Calculated properties

When a B substitutional on Be in α-BeO (q = -3, point group C1) is calculated with HSE06 at r²SCAN's lattice, the B–O bond length at the defect is 1.385 Å.